Formula & Space group & Theory & Remark & Energy of formation [eV per atom] \\
\hline
TiNb2Mo2N5 & P3m1 & DFT (LDA) & doubtful: it includes the strain energy of another functional's geometry & -1.32 \\
MgY$_{2}$Ag & P4/mmm, No. 123 & vdW-DF3-opt1 & - & -0.23 \\
TaWSi$_{2}$As$_{2}$ & P4mm, No. 99 & DFT-PBEsol & - & -0.38 \\
Cr$_{2}$TiNbHf$_{2}$N$_{6}$ & C2, No. 5 & DFT (LDA) & doubtful: it includes the strain energy of another functional's geometry & -1.49 \\
RbK4AgSb2 & R-3m & DFT-HSE06 & - & -0.46 \\
vacancy-ordered double perovskite Cs$_{2}$PbCl$_{6}$ & Fm$\bar{3}$m, No. 225 & DFT-PBEsol & - & -1.40 \\
MgZn$_{5}$CdSe$_{7}$ & Cm, No. 8 & DFT-HSE06 & - & -0.93 \\
SnBi3 & R-3m & PBEsol+D3(BJ) & doubtful: it includes the strain energy of another functional's geometry & 0.01 \\